Calculated properties

outward migration of boron at the Al/Ni-terminated (110) surface of NiAl, 1.4 at./nm² of B, subsurface-to-surface migration between the most stable sites, starting depth up to 2.15 Å / r2SCAN+rVV10 + harmonic transition-state theory on rescaled rev-vdW-DF2 geometries and vibrations (remark: not checked against measurements) / log₁₀(k/s⁻¹) at 200 °C: 11.7 / log₁₀(k/s⁻¹) at 300 °C: 11.9 / log₁₀(k/s⁻¹) at 400 °C: 12.1